Simulation summary

When tetrakis(dimethylamido)hafnium adsorbed on a full inhibitor layer of CF3COOH (bound by CF3COOH + NH2* → C2O2F3* + NH3; 3.4 per nm²), less one molecule per cell, on a-Si3N4 with 4.3 NH2/nm² and 4.3 NH/nm² (1.16 nm² of surface per supercell) is calculated with transition-state theory on optB88-vdW//r2SCAN+rVV10 (remark: not checked against measurements; one patch of a glass that a learned potential made; the slab has a lower form; with estimated vibrations), the Arrhenius activation energy for molecular desorption (250 °C) is 0.94 eV, the log10 k_des (k_des in s⁻¹) for desorption of the intact molecule at 150 °C is 7.9, the log10 k_des (k_des in s⁻¹) for desorption of the intact molecule at 250 °C is 10.0 and the log10 k_des (k_des in s⁻¹) for desorption of the intact molecule at 350 °C is 11.5.